tetragonal KSbSr (P4/nmm, #129) was studied in AM05, where its E$_{f}$ equals -0.80 eV per atom. Within HSE06, monoclinic AlAsPY (Cc, #9) is found to have an E$_{f}$ of -1.03 eV per atom. Zr2Si2TeSe (P4mm) was studied in PBEsol, where its E$_{f}$ equals -1.02 eV per atom. Within r2SCAN, orthorhombic CuHfInSe$_{3}$ (Cmcm, #63) is found to have an E$_{f}$ of -0.93 eV per atom. Within WC, Al3GaN2AsSb (Pmm2) (remark: doubtful: it includes the strain energy of another functional's geometry) is found to have an E$_{f}$ of -0.44 eV per atom. Within HSE06, trigonal Co$_{2}$Si$_{3}$ (P-3m1, #164) is found to have an E$_{f}$ of -0.28 eV per atom. Within MACE-MPA-0+D3(BJ) (machine-learned potential), monoclinic ClI (P2$_{1}$/c, #14) is found to have an E$_{f}$ of -0.55 eV per atom. In the lab, ClI (P21/c) shows a formation enthalpy of -8.4 kcal/mol (298 K). trigonal C$_{4}$SiTaTi$_{2}$ (P3m1, #156) was studied in TM, where its E$_{f}$ equals -0.10 eV per atom. Within r2SCAN, monoclinic Au$_{2}$Ga$_{2}$SSe$_{3}$ (C2, #5) is found to have an E$_{f}$ of -0.43 eV per atom. Within LDA, hexagonal HLuS (P-6m2, #187) is found to have an E$_{f}$ of -1.72 eV per atom. Within HSE06, tetragonal N$_{2}$TaZn (P4/mmm, #123) (remark: doubtful: it includes the strain energy of another functional's geometry) is found to have an E$_{f}$ of -0.51 eV per atom. monoclinic C$_{2}$NY$_{2}$Zr (C2/m, #12) was studied in LDA (remark: doubtful: it includes the strain energy of another functional's geometry), where its E$_{f}$ equals -0.91 eV per atom.